With SCAN, we obtain for neutral Pb_{Sn} in PbSnSeTe in P2/m (vs. pure elements, 32 atoms/cell) (remark: doubtful: it includes the strain energy of another functional's geometry) an E_form of -0.66 eV.

Calculations on neutral v_{Ti} (site 1 of 2) in Ti2VMo5N4 in Pmm2 (vs. pure elements, 24 atoms/cell) with DFT (PBEsol) yield an E_form of 3.70 eV.

With rev-vdW-DF2, we obtain for neutral Ta_{Te} in ZrTaSe2Te2 in P-3m1 (vs. pure elements, 24 atoms/cell) (remark: doubtful: it includes the strain energy of another functional's geometry) an E_form of 2.81 eV.

With PET-OMat-S (machine-learned potential), we obtain for neutral V_{Si} in YbNi2Si2 in I4/mmm (vs. pure elements, 25 atoms/cell) an E_form of 2.75 eV.

With DFT (PBEsol), we obtain for a neutral Cr vacancy in Nb3Cr in Fm-3m (32-atom cell, Nb-rich) an E_form of 2.99 eV.

With PET-OMat-S (machine-learned potential), we obtain for a neutral Ni-on-Sc antisite (10-fold site) in Sc2Ni2BiSb in R3m (24-atom cell, from the pure elements) an E_form of 3.05 eV.

With DFT (r2SCAN), we obtain for neutral V_{Hf} (12-fold site) in Hf3Ni4Si4 in Immm (vs. pure elements, 33 atoms/cell) an E_form of 4.19 eV.

With WC, we obtain for neutral Cu_{i} in BaSrTe2 in R-3m (vs. pure elements, 28 atoms/cell) (remark: doubtful: it includes the strain energy of another functional's geometry) an E_form of 1.93 eV.

Calculations on neutral V_{Mg} (next to 4 Mg and 4 Sc) in Mg2ScZn in F-43m (vs. pure elements, 32 atoms/cell) with r²SCAN+D3(BJ) yield an E_form of -0.03 eV.

Calculations on neutral V_{Mg} in Mg2Ga9Al in P4/mmm (vs. pure elements, 24 atoms/cell) with SCAN+rVV10 (remark: doubtful: it includes the strain energy of another functional's geometry) yield an E_form of 0.79 eV.

With DFT (PBEsol), we obtain for neutral V_{F} in RbNaPtF6 in P312 (vs. pure elements, 27 atoms/cell) an E_form of 3.66 eV.

Calculations on a neutral Cl interstitial in CsPbBiCl6 in P312 (27-atom cell, from the pure elements) with PET-OMat-S (machine-learned potential) yield an E_form of -0.06 eV.